Computed values

PtNi₂Si₃ [P4/mmm, tetragonal]
functional: PET-OMat-S (machine-learned potential)
heat of formation: -0.23 eV/atom

BaLaIn₂ [P4/mmm, tetragonal]
functional: OFR2
remark: doubtful: it includes the strain energy of another functional's geometry
heat of formation: -0.53 eV/atom